Simulation summary

Within r2SCAN, the (10-10) surface of LuCuAl [P-62m] (12.1 Å film) is found to have an average distance from each atom to its closest neighbor of 2.654 Å, a z_max − z_min of the slab's atomic positions of 10.86 Å and a shortest interatomic distance of 2.525 Å.

Within r2SCAN, trigonal In2Ga2N3As(11-20) surface [P3m1, trigonal] (7.1 Å thin film) is found to have an average distance from each atom to its closest neighbor of 2.003 Å, a z_max − z_min of the slab's atomic positions of 6.796 Å and a shortest interatomic distance of 1.835 Å.

The (11-20) surface of W4C3 [R-3m] (4.5 Å film) was studied in r2SCAN, where its average distance from each atom to its closest neighbor equals 2.042 Å, its z_max − z_min of the slab's atomic positions equals 3.257 Å and its shortest interatomic distance equals 2.006 Å.

Within r2SCAN, trigonal Ta2CN(11-20) surface [P3m1, trigonal] (8.1 Å thin film) is found to have an average distance from each atom to its closest neighbor of 2.008 Å, a z_max − z_min of the slab's atomic positions of 6.963 Å and a shortest interatomic distance of 1.948 Å.

rutile hafnium oxide(001) surface (8.0 Å thin film) was studied in r2SCAN, where its average distance from each atom to its closest neighbor equals 1.989 Å, its z_max − z_min of the slab's atomic positions equals 6.368 Å and its shortest interatomic distance equals 1.938 Å.

trigonal Zr-Ni-Zn-Al compound Zr2Ni4ZnAl(10-10) surface [P-3m1, trigonal] (14.1 Å thin film) was studied in r2SCAN, where its average distance from each atom to its closest neighbor equals 2.456 Å, its z_max − z_min of the slab's atomic positions equals 12.66 Å and its shortest interatomic distance equals 2.368 Å.

A (110) film of MnFe2Ge (about 8 Å thick, with Ru for the outermost Fe) was studied in PBEsol (remark: doubtful), where its average distance from each atom to its closest neighbor equals 2.429 Å, its thickness d from the bottommost to the topmost atom equals 7.175 Å and its dNN between a substituted site and the rest of the film equals 2.362 Å.

The (100) facet of paratellurite (tellurium dioxide) (12.1 Å thin film) was studied in HSE06, where its average distance from each atom to its closest neighbor equals 1.855 Å, its z_max − z_min of the slab's atomic positions equals 11.54 Å and its shortest interatomic distance equals 1.791 Å.

Within r2SCAN, the (11-20) facet of hexagonal lanthanum palladium silver germanide (La2PdAgGe2) [P-6m2, hexagonal] (11.0 Å thin film) is found to have an average distance from each atom to its closest neighbor of 2.719 Å, a z_max − z_min of the slab's atomic positions of 9.209 Å and a shortest interatomic distance of 2.515 Å.

tetragonal Nb-Mn compound Nb8Mn(100) surface [I4/mmm, tetragonal] (9.7 Å thin film) was studied in r2SCAN, where its average distance from each atom to its closest neighbor equals 2.682 Å, its z_max − z_min of the slab's atomic positions equals 7.832 Å and its shortest interatomic distance equals 2.556 Å.

Within HSE06, the (11-20) facet of trigonal magnesium cadmium mercury telluride (Mg2CdHgTe4) [P3m1, trigonal] (11.4 Å thin film) is found to have an average distance from each atom to its closest neighbor of 2.770 Å, a z_max − z_min of the slab's atomic positions of 9.672 Å and a shortest interatomic distance of 2.707 Å.

A film, in (100) orientation, of Mn-Pd-Ga compound MnPd2Ga (~8 Å thick ({110} of the parent tetragonal lattice), outermost Ga replaced by In) was studied in PBEsol, where its average distance from each atom to its closest neighbor equals 2.642 Å, its thickness d from the bottommost to the topmost atom equals 6.603 Å and its dNN between a substituted site and the rest of the film equals 2.733 Å.

The (010) facet of monoclinic strontium disulfide (SrS2) [C2/c, monoclinic] (6.7 Å thin film) was studied in HSE06, where its average distance from each atom to its closest neighbor equals 2.379 Å, its z_max − z_min of the slab's atomic positions equals 5.383 Å and its shortest interatomic distance equals 2.108 Å.

Heusler TiNi2Ga(110) surface (4.1 Å thin film) was studied in r2SCAN, where its average distance from each atom to its closest neighbor equals 2.396 Å, its z_max − z_min of the slab's atomic positions equals 2.116 Å and its shortest interatomic distance equals 2.368 Å.

The (10-10) surface of RhIn2 [P-62m] (19.2 Å film) was studied in r2SCAN, where its average distance from each atom to its closest neighbor equals 2.738 Å, its z_max − z_min of the slab's atomic positions equals 17.88 Å and its shortest interatomic distance equals 2.671 Å.

Within r2SCAN, the (100) facet of orthorhombic tantalum niobium tungsten silicide (TaNbWSi6) [Fmm2, orthorhombic] (9.2 Å thin film) is found to have an average distance from each atom to its closest neighbor of 2.573 Å, a z_max − z_min of the slab's atomic positions of 7.076 Å and a shortest interatomic distance of 2.479 Å.

Within r2SCAN, tetragonal Mg-Ag-Ga compound Mg4AgGa5(101) surface [P4/mmm, tetragonal] (8.9 Å thin film) is found to have an average distance from each atom to its closest neighbor of 2.744 Å, a z_max − z_min of the slab's atomic positions of 8.091 Å and a shortest interatomic distance of 2.592 Å.

The (010) surface of Cd5S3Se2 [Imm2] (10.5 Å film) was studied in HSE06, where its average distance from each atom to its closest neighbor equals 2.541 Å, its z_max − z_min of the slab's atomic positions equals 8.770 Å and its shortest interatomic distance equals 2.493 Å.

Within r2SCAN, hexagonal Li-Yb-Pb compound LiYbPb(11-20) surface [P-6m2, hexagonal] (7.3 Å thin film) is found to have an average distance from each atom to its closest neighbor of 2.919 Å, a z_max − z_min of the slab's atomic positions of 5.693 Å and a shortest interatomic distance of 2.716 Å.

The (001) surface of ZnWO4 [P21/c] (5.1 Å film) was studied in r2SCAN, where its average distance from each atom to its closest neighbor equals 1.822 Å, its z_max − z_min of the slab's atomic positions equals 4.309 Å and its shortest interatomic distance equals 1.767 Å.

The (100) surface of LaPd5Ag2 [I4/mmm] (4.2 Å film) was studied in r2SCAN, where its average distance from each atom to its closest neighbor equals 2.746 Å, its z_max − z_min of the slab's atomic positions equals 3.005 Å and its shortest interatomic distance equals 2.727 Å.

A film, in (100) orientation, of potassium silver fluoride (KAgF5) (slab thickness of about 13 Å, indexed in the ordered cell, F atoms nearest the surface replaced with Cl) was studied in PBEsol, where its average distance from each atom to its closest neighbor equals 2.093 Å, its thickness d from the bottommost to the topmost atom equals 12.70 Å and its dNN between a substituted site and the rest of the film equals 2.256 Å.

cubic La-Ni-Ga compound La2NiGa6(111) surface [Fm-3m, cubic] (20.4 Å thin film) was studied in r2SCAN, where its average distance from each atom to its closest neighbor equals 2.635 Å, its z_max − z_min of the slab's atomic positions equals 18.14 Å and its shortest interatomic distance equals 2.470 Å.

Within r2SCAN, tetragonal Nb-Ru-Al compound Nb2Ru3Al(110) surface [P4/mmm, tetragonal] (8.7 Å thin film) is found to have an average distance from each atom to its closest neighbor of 2.594 Å, a z_max − z_min of the slab's atomic positions of 6.840 Å and a shortest interatomic distance of 2.493 Å.